Calculated properties

When a freestanding Hf0.5Zr0.5O2 membrane with (010) faces and 6 cation layers, derived from the monoclinic P21/c polymorph (layered Hf/Zr ordering, 3 adsorbed H2O per face, 27 Å² surface cell) is calculated with one-shot HSE06 on r2SCAN+rVV10 orbitals and geometries (remark: the same calculation in r2SCAN+rVV10 missed its lab check), the surface energy (mean of both faces, relative to the crystal and free H2O at 0 K) is -0.39 J/m^2 and the average adsorption energy E_ads per H2O molecule, referenced to the clean slab (negative if favourable) is -0.967 eV.